First-principles data

Formula, Symmetry, System, measured, Functional, Remark, Result
wurtzite GaSb(101̄0), "P6₃mc, no. 186", 7.5-Å-thick slab, -, PBEsol+D3(BJ), doubtful: it includes the strain energy of another functional's geometry, surface energy 0.72 J/m²
CoRh, "P6̄m2, no. 187", -, -, DFT (r2SCAN), -, density of states within about 0.2 eV of the Fermi level 0.773 states/eV per atom; mean Fermi velocity 4.702 10⁵ m/s; spin polarisation near the Fermi level -49.13 %; largest spin moment on one atom 2.083 μB
Ge₂Si₃Sn(112̄0), "P3m1, no. 156", "film thickness: 8.1 Å, termination: H", -, DFT (PBEsol), -, electron affinity 3.44 eV
ordered Mg₀.₂₅Zn₀.₇₅O, "Pm3̄m, no. 221", "point defect P_O (next to 2 Mg and 4 Zn), on 1 of 16 sublattice sites", -, DFT (PBEsol), -, substitution energy 6.48 eV
ordered GaSb₀.₅As₀.₅, "P3m1, no. 156", "point defect V_As[0] (site 2 of 3), 36 atoms per supercell, pure elements as reference", -, DFT (PBE), doubtful, defect formation energy 2.59 eV
Na3Au, Fm-3m, -, -, DFT (PBE), -, volume 24.8 Å³ per atom
AlO₃Y, "Imma, no. 74", "point defect Ti_Y, on 1 of 8 sublattice sites", -, DFT (PBE), -, substitution energy 3.29 eV
Sb₂Te₃(010), "Immm, no. 71", 9.4-Å-thick slab, -, PET-OMat-S (machine-learned potential), -, surface energy 0.11 J/m²
ordered GaAs₀.₂₅P₀.₇₅, "P4̄3m, no. 215", -, -, GFN1-xTB (tight binding), -, highest zone-centre vibration of the computed cell 307.6 cm⁻¹; energy of mixing from GaAs and GaP in the F-43m structure -15.86 meV/atom
MoO₄Si, "Cmmm, no. 65", -, -, DFT (PBE), -, density of states within about 0.4 eV of the Fermi level 0.338 states/eV per atom
Bi2S3, -, "P substituting for S (3-fold site) in a sheet, 4.76% P", -, hybrid DFT (HSE06), -, electron affinity 6.40 eV
Al₃Cu₂(0001), "P3̄m1, no. 164", 15.0-Å-thick slab, -, DFT (PBEsol), -, work function 4.29 eV
BaCl2, P-62m, "(10-10) surface, 20.8 Å film", -, DFT (PBE), -, calculated smallest direct gap 4.635 eV
Y2Sc3N5, R-3m, "neutral Y vacancy, 30-atom cell, from the pure elements", -, DFT-LDA, -, defect formation energy 9.07 eV
Li₂N₂Zr(101̄1), "P3̄m1, no. 164", 7.5-Å-thick slab, -, HSE06@PBE, -, calculated band gap 2.17 eV
eta-AuSn₄(001), "Ccce, no. 68", 13.3-Å-thick slab, -, DFT (PBE), -, work function 4.23 eV
ordered Cs₀.₅Rb₀.₅Ag₂I₃, "Amm2, no. 38", -, -, PET-OMAD-S (machine-learned potential), -, energy of formation -0.76 eV per atom
CN₂Ti₃(100), "P2₁/m, no. 11", 15.7-Å-thick slab, -, MACE-MPA-0 (machine-learned potential), -, surface energy 3.01 J/m²
3C-SiC, F-43m, "(110) surface, 9.2 Å film, hydrogen-capped", -, DFT (PBE), -, ionization potential 5.11 eV
rhombohedral AlLaO₃, -, "point defect Sr_La, with 25% strontium", "undoped AlLaO3 (perovskite, R-3c): band gap = 5.6 eV", PBEsol+D3(BJ), -, calculated widest gap near the Fermi level 3.725 eV; calculated gap between filled and empty levels 0.000 eV
A-type O₃Y₂(0001), -, 11.8-Å-thick slab, -, HSE06@PBE, -, ionization potential 7.53 eV
spinel Ga₂O₄Zn, -, -, -, HSE06@PBE, -, calculated band gap 4.30 eV
ordered Ga₀.₄Al₀.₆P₀.₂Sb₀.₈(112̄0), "R3m, no. 160", 8.5-Å-thick slab, -, hybrid DFT (HSE06), -, ionization potential 5.25 eV
Zn2SeTe, P3m1, "neutral Zn vacancy (next to 1 Se and 3 Te), 36-atom cell", -, DFT (PBE), -, mean outward shift of the defect site's first shell of neighbours -0.208 Å; largest shift of a host atom 0.238 Å